Calculated properties

DFT (LDA) predicts that HfTa2Nb2N5 (Amm2) (remark: doubtful: it includes the strain energy of another functional's geometry) has an energy relative to the I4mm order with 40% unlike pairs of 7.639 meV/atom.